Calculated properties

r²SCAN run on AlBaLaO4 [P212121] finished: average linear TEC at T = 1000 K = 12.1 ppm/°C
r²SCAN run on chalcopyrite copper indium diselenide finished: average linear TEC at T = 1000 K = 9.5 ppm/°C, average linear TEC at T = 1300 K = 9.5 ppm/°C
r²SCAN run on yttrium nickel borocarbide (YNi2B2C) [I4/mmm] finished: average linear TEC at T = 1300 K = 10.1 ppm/°C
r²SCAN run on Al2OSc6 [Fm-3m] finished: average linear TEC at T = 1000 K = 12.4 ppm/°C, average linear TEC at T = 1300 K = 12.5 ppm/°C
r²SCAN run on alpha-NbO2 [I41/a] finished: average linear TEC at T = 1300 K = 3.6 ppm/°C
r²SCAN run on CuSiZr [Pnma] finished: average linear TEC at T = 1000 K = 10.5 ppm/°C, average linear TEC at T = 1300 K = 10.6 ppm/°C
r²SCAN run on antiperovskite InNSc3 [Pm-3m] finished: average linear TEC at T = 100 K = 4.2 ppm/°C, average linear TEC at T = 200 K = 7.4 ppm/°C, average linear TEC at T = 300 K = 8.7 ppm/°C, average linear TEC at T = 400 K = 9.3 ppm/°C, average linear TEC at T = 500 K = 9.6 ppm/°C, average linear TEC at T = 700 K = 10.0 ppm/°C
r²SCAN run on strontium hafnate (SrHfO3) [Pnma] finished: average linear TEC at T = 1000 K = 9.2 ppm/°C, average linear TEC at T = 1300 K = 9.3 ppm/°C